| crystal | symmetry | theory | result |
|---|---|---|---|
| Zr2Ni2GaBi | I-42d | hybrid DFT (HSE06) | calculated least direct gap 0.59 eV; calculated band gap with spin-orbit coupling 0.58 eV; calculated least direct gap with spin-orbit coupling 0.58 eV |
| corundum-type Ta2Mg4O9 | - | GW (G0W0 from r2SCAN) | calculated least direct gap 6.94 eV; quasiparticle weight at valence top 0.79; quasiparticle weight at conduction bottom 0.83; calculated band gap with spin-orbit coupling 6.88 eV; calculated least direct gap with spin-orbit coupling 6.88 eV |
| GdBiCuO4 | I4mm | hybrid DFT (HSE06) | calculated least direct gap 2.59 eV; calculated band gap with spin-orbit coupling 2.44 eV |
| BiCsSeS | R3m, No. 160 | hybrid DFT (HSE06) | calculated least direct gap 2.24 eV; calculated band gap with spin-orbit coupling 1.24 eV; calculated least direct gap with spin-orbit coupling 1.64 eV |
| Ga6Ba4O12S | I-43m, No. 217 | hybrid DFT (HSE06) | calculated least direct gap 3.51 eV; calculated band gap with spin-orbit coupling 3.51 eV |
| barium platinum oxide (BaPtO2) | Cmcm, No. 63 | DFT (r2SCAN) | calculated least direct gap 1.09 eV; calculated band gap with spin-orbit coupling 1.06 eV |
| magnesium manganese sulfide (MgMn4S6) | P-1, No. 2 | hybrid DFT (HSE06) | calculated least direct gap 0.47 eV |
| rubidium gadolinium beryllium selenide (RbGdBeSe3) | Cmcm, No. 63 | r2SCAN+rVV10 | calculated least direct gap 2.60 eV |
| C12H16Cl2MnN2O3 | P-1, No. 2 | hybrid DFT (HSE06) | calculated least direct gap 3.82 eV |
| SrSiB2O6 | R-3, No. 148 | hybrid DFT (HSE06) | calculated least direct gap 7.69 eV; calculated band gap with spin-orbit coupling 7.51 eV |
| NaScB4H16 | Cmcm, No. 63 | GW (G0W0 from r2SCAN) | calculated least direct gap 8.59 eV; quasiparticle weight at valence top 0.81; quasiparticle weight at conduction bottom 0.80 |
| C8H6Br2O4 | P2_1/c, No. 14 | hybrid DFT (HSE06) | calculated least direct gap 2.19 eV; calculated band gap with spin-orbit coupling 2.09 eV |